Crystal, Space group, Functional, Calculated electronic band gap [eV]
orthorhombic RhSnS, Pbca, r²SCAN, 0.6
cubic PtSnTe, P213, HSE, 0.2
rhombohedral Y2AgZn16, R3m, r²SCAN, 0.0
PbThN, P4/nmm, HSE, 0.0